Computed values

We ran HSE06 on AlSiO3 (space group P-31m) and found that its calculated band gap E_g is 6.83 eV.
When ZnMg2Se2S (space group Cmc2_1, orthorhombic) is calculated with r²SCAN, the ε_elec from r2SCAN is 4.62.
When InMgLi (space group P3m1, trigonal) is calculated with r²SCAN, the density ρ is 3.91 g/cm3, the energy relative to competing phases is 46 meV/atom, the E_coh is 2.12 eV per atom and the electronic density of states at the Fermi level N(E_F) is 0.25 per eV per atom.
When diphosphorus trisulfide (space group P2_1/c, monoclinic) is calculated with HSE06+D3, the magnetic moment per atom is 0.00 μB/atom.